{"formula": "YRu2Si2", "sg": "I4/mmm", "case": "neutral Si vacancy, 25-atom cell, from the pure elements", "xc": "r²SCAN", "formation energy [eV]": 4.87}